First-principles data

Calculations on monoclinic Hf₂Mn₇ in C2/m, No. 12 with DFT (r2SCAN) yield a density of states at the Fermi level with spin-orbit coupling of 0.80 per eV per atom and a cohesive energy Ec including the spin-orbit interaction of 3.92 eV/atom.

Calculations on orthorhombic Zr₄Ru₃Zn in Pmmm, No. 47 with DFT (r2SCAN) yield a Zr 4d partial density of states at the Fermi level per eV per Zr atom of 0.31, a Ru 4d partial density of states at the Fermi level per eV per Ru atom of 0.18 and a Zn 3d partial density of states at the Fermi level per eV per Zn atom of 0.007.

Calculations on orthorhombic Sr₂CrO₄Cl in Pbcm, No. 57 with r²SCAN+U yield a net magnetization of 0.084 T.

Calculations on tetragonal SrAgTeF in P4/nmm, No. 129 with DFT (r2SCAN) yield a conduction-band effective mass parallel to the ab plane of 0.25 m0 and an electron effective mass me* along the c direction of 0.34 m0.

Calculations on orthorhombic CaPbO₃ in Pnma, No. 62 with DFT (r2SCAN) yield a conduction-band density-of-states effective mass of 0.48 m0, a CB effective density of states at room temperature of 8.3e+18 cm⁻³, an energy separation to the next conduction band of 1.74 eV, an effective hole mass of 1.4 m0, a hole density-of-states effective mass of 2.2 m0 and an effective density of states in the valence band at room temperature of 8.1e+19 cm⁻³.

Calculations on Sr4YIn5 in P4/mmm with DFT (r2SCAN) yield a mean Sr Bader volume of 21.7 Å3, a mean Y Bader volume of 19.2 Å3 and a mean In Bader volume of 42.5 Å3.

With DFT (r2SCAN), we obtain for Mg(NO3)2 in Pca21 a V/N of 11.6 Å³ per atom.

Calculations on orthorhombic CrV₁₆O₄₁ in Pmm2, No. 25 with r²SCAN+U+rVV10 yield a heat of formation of -2.23 eV/atom.

With r²SCAN+rVV10, we obtain for tetragonal Y₅SnTe₄ in I4/m, No. 87 a ρλ product along the least favorable axis of 21.3 ×10⁻¹⁶ Ω m².

Calculations on tetragonal Hf₂Ta₂Ir in I4/mmm, No. 139 with DFT (r2SCAN) yield a Hf 5d partial density of states at the Fermi level per eV per Hf atom of 0.72, a Ta 5d partial density of states at the Fermi level per eV per Ta atom of 0.98 and an Ir 5d partial density of states at the Fermi level per eV per Ir atom of 0.44.

Calculations on K2EuSi4O10F in P21/m with DFT (r2SCAN) yield a net magnetization of 0.26 T.

With DFT (r2SCAN), we obtain for rhombohedral Sc₄Rh₂PdAu in R-3m, No. 166 a C_abs/V of a small sphere in water (400–700 nm) of 26 μm²/μm³ and a C_abs/V of a small sphere in water (700–1350 nm) of 7.3 μm²/μm³.

With r²SCAN shifted to the HSE06 gap, we obtain for SrSbO3 in P21/c a refractive index at 589 nm approximately along c* of 2.43, a refractive index n along [010] at λ = 589 nm of 2.45 and an index of refraction at 589 nm along a principal axis tilted 7° from a of 2.46.

With r²SCAN+U, we obtain for monoclinic Ba₅Mo₂O₁₀ in Cc, No. 9 an E(VB) − E(VB−1) in the spin channel of the valence-band maximum of 0.00 eV.

Calculations on orthorhombic Cs₂KInBi₂ in Ibam, No. 72 with hybrid DFT (HSE06) yield a calculated minimum direct band gap of 0.90 eV, a calculated energy gap including spin-orbit interaction of 0.29 eV and a calculated direct gap Eg,dir with spin-orbit coupling included of 0.37 eV.

With DFT (r2SCAN), we obtain for orthorhombic Ni₃Al₂ in Fdd2, No. 43 a ħω_p of 3.71 eV, a vF,rms of 3.47 ×10⁵ m/s, a ρλ of 13.1 ×10⁻¹⁶ Ω m², a lowest free-carrier plasma energy of 2.66 eV, a maximum plasma energy ħω_p of 4.45 eV and a figure of merit ρλ along the optimal transport axis of 9.25 ×10⁻¹⁶ Ω m².